First-principles data

In2NSb (#160), +1.5% [11-20] uniaxial strain; DFT (PBE); N(E) within ~0.2 eV of EF: 0.312 states/eV per atom
CuAu-ordered GaAlN2 (P-4m2); r2SCAN meta-GGA; ΔHf: -1.17 eV per atom
scandium tantalum oxide ScTaO4 (#115); DFT (PBEsol) (remark: without LO-TO splitting); highest optical phonon frequency at Γ: 682 cm⁻¹
HfSi3O8 (#5), +1.6% [001] uniaxial strain; DFT (PBE); cell length a: 7.551 Å; length of lattice vector b: 7.651 Å; c-axis lattice parameter: 7.725 Å; ρ_calc: 2.907 g cm⁻³; average distance from each atom to its closest neighbor: 1.653 Å; smallest first-neighbour distance of hafnium: 1.934 Å
calcium lead zirconium oxide CaPbZr2O6 (#38), under an applied pressure of 4 GPa; RPBE (remark: doubtful); average electron effective mass: 0.75 m₀
hcp Cd; DFT (PBE) (remark: without LO-TO splitting); highest optical phonon frequency at Γ: 88 cm⁻¹
FeCo2Pt (Cm), -0.75% uniaxial strain along [001]; DFT (PBE); distance from cobalt to the furthest atom in its first coordination sphere: 2.740 Å; mean lateral strain ε_lat: 0.205 %
CaF2-type CoSi2; PET-OMat-S (machine-learned potential); arithmetic mean of the Voigt and Reuss shear moduli: 80.16 GPa; Hill Young's modulus EH: 209.2 GPa; elastic tensor component C11: 255.0 GPa; elastic tensor component C12: 139.9 GPa; elastic tensor component C44: 100.1 GPa; isotropic Poisson ratio (VRH): 0.304; vs experimental value: Young's modulus = 160 GPa, C11 = 225 GPa (single crystal, 298 K, ultrasonic), C12 = 138 GPa (single crystal, 298 K, ultrasonic), C44 = 84 GPa (single crystal, 298 K, ultrasonic)
Si2O3H2 (#148); rev-vdW-DF2; average electron effective mass: 1.25 m₀
MoWSTe3 (#44); DFT (PBEsol); calculated electronic band gap: 0.35 eV
iron cobalt boride Fe3CoB2 (#42); DFT (PBEsol); ΔHf: -0.37 eV per atom
cadmium mercury zinc sulfide Cd3HgZn2S6 (#8), +2.4% [100] uniaxial strain; r2SCAN meta-GGA; directionally averaged hole effective mass (harmonic mean): 0.397 m₀; energy difference ΔE with respect to the unstrained lattice: 2.304 meV/atom; applied uniaxial stress (σ > 0 for tension): 1.439 GPa